DFT results

Lu3BiSb2 (lutetium bismuth antimonide) [P-3m1], spin-orbit: if heavy by the Boltzmann equation for a metal (on r2SCAN's electron-phonon coupling, with PBEsol's spin-orbit correction) -> phonon-limited electrical resistivity at 300 K 27.93 uOhm cm, electrical resistivity due to phonon scattering at 300 K in the direction of highest conductivity (r²SCAN plus any spin-orbit coupling correction) 27.62 uOhm cm, maximum-to-minimum directional resistivity ratio from r2SCAN with any spin-orbit coupling correction 1.03, r2SCAN electron mean free path at 300 K, including any spin-orbit correction 23.4 nm, electron Drude lifetime τ_D at T = 300 K from r2SCAN, with spin–orbit correction if any 33.8 fs, r2SCAN resistivity of a square wire of width 8 nm at 300 K, including any spin-orbit correction 108.9 uOhm cm
Sc3ZnB5 (scandium zinc boride) [Cmcm], spin-orbit: if heavy by phonons alone in r2SCAN, at 300 K -> phonon-limited electrical resistivity at 300 K 20.62 uOhm cm, r2SCAN electron mean free path at 300 K, including any spin-orbit correction 9.9 nm
MoTaCN [Pmm2], spin-orbit: if heavy by the Boltzmann equation for a metal (on r2SCAN's electron-phonon coupling, with PBEsol's spin-orbit correction) -> phonon-limited electrical resistivity at 300 K 25.10 uOhm cm, electrical resistivity due to phonon scattering at 300 K in the direction of highest conductivity (r²SCAN plus any spin-orbit coupling correction) 19.81 uOhm cm, maximum-to-minimum directional resistivity ratio from r2SCAN with any spin-orbit coupling correction 1.78, r2SCAN electron mean free path at 300 K, including any spin-orbit correction 19.3 nm, electron Drude lifetime τ_D at T = 300 K from r2SCAN, with spin–orbit correction if any 39.7 fs, r2SCAN resistivity of a square wire of width 8 nm at 300 K, including any spin-orbit correction 41.9 uOhm cm
Sc3N2S [P63/mmc], spin-orbit: if heavy by phonons alone in r2SCAN, at 300 K -> phonon-limited electrical resistivity at 300 K 17.53 uOhm cm, r2SCAN electron mean free path at 300 K, including any spin-orbit correction 12.8 nm
intermetallic Fe3Co2Sn [P-3m1] by phonons alone in PBEsol, with the spins held in order, at 300 K -> phonon-limited electrical resistivity at 300 K 8.34 uOhm cm, phonon-limited electron MFP at 300 K 19.8 nm
NaCaB4C4 [I422], spin-orbit: if heavy by phonons alone in r2SCAN, at 300 K -> phonon-limited electrical resistivity at 300 K 23.03 uOhm cm, r2SCAN electron mean free path at 300 K, including any spin-orbit correction 9.2 nm
Sc5As4Se [I4/m], spin-orbit: if heavy by phonons alone in r2SCAN, at 300 K -> phonon-limited electrical resistivity at 300 K 16.79 uOhm cm, r2SCAN electron mean free path at 300 K, including any spin-orbit correction 16.5 nm
intermetallic LuRh2In [Fm-3m], spin-orbit: if heavy by the Boltzmann equation for a metal (on r2SCAN's electron-phonon coupling, with PBEsol's spin-orbit correction) -> phonon-limited electrical resistivity at 300 K 13.49 uOhm cm, electrical resistivity due to phonon scattering at 300 K in the direction of highest conductivity (r²SCAN plus any spin-orbit coupling correction) 13.49 uOhm cm, maximum-to-minimum directional resistivity ratio from r2SCAN with any spin-orbit coupling correction 1.00, r2SCAN electron mean free path at 300 K, including any spin-orbit correction 29.5 nm, electron Drude lifetime τ_D at T = 300 K from r2SCAN, with spin–orbit correction if any 38.0 fs, r2SCAN resistivity of a square wire of width 8 nm at 300 K, including any spin-orbit correction 62.5 uOhm cm
intermetallic ScHfMn2Co4 [P4/mmm] by phonons alone in PBEsol, with the spins held in order, at 300 K -> phonon-limited electrical resistivity at 300 K 12.89 uOhm cm, phonon-limited electron MFP at 300 K 26.7 nm
Ti2ScB4C [R-3m], spin-orbit: if heavy by phonons alone in r2SCAN, at 300 K -> phonon-limited electrical resistivity at 300 K 9.75 uOhm cm, r2SCAN electron mean free path at 300 K, including any spin-orbit correction 17.7 nm
L12 Al3Hf [Pm-3m], spin-orbit: if heavy by the Boltzmann equation for a metal (on r2SCAN's electron-phonon coupling, with PBEsol's spin-orbit correction) -> phonon-limited electrical resistivity at 300 K 8.74 uOhm cm, electrical resistivity due to phonon scattering at 300 K in the direction of highest conductivity (r²SCAN plus any spin-orbit coupling correction) 8.74 uOhm cm, maximum-to-minimum directional resistivity ratio from r2SCAN with any spin-orbit coupling correction 1.00, r2SCAN electron mean free path at 300 K, including any spin-orbit correction 10.9 nm, electron Drude lifetime τ_D at T = 300 K from r2SCAN, with spin–orbit correction if any 10.9 fs, r2SCAN resistivity of a square wire of width 8 nm at 300 K, including any spin-orbit correction 20.3 uOhm cm; vs experiment: Al3Hf (I4/mmm): resistivity 16.8 μΩ cm (293 K)
MnFe2Co3 [P-3m1] by phonons alone in PBEsol, with the spins held in order, at 300 K -> phonon-limited electrical resistivity at 300 K 5.03 uOhm cm, phonon-limited electron MFP at 300 K 46.9 nm